DFT results

When RuCuAl₂ (space group Cmme, no. 67) is calculated with GGA-PBEsol (remark: without LO-TO splitting), the ω_max(Γ) is 493 cm-1.